Calculated properties

crystal  space group  method  remark  formation energy referenced to the P6/mmm phases of SrMgSi₄ and SrMgAl₄ [meV atom⁻¹]
SrMgAl3Si  P3m1  HSE06  doubtful: it includes the strain energy of another functional's geometry  -52.19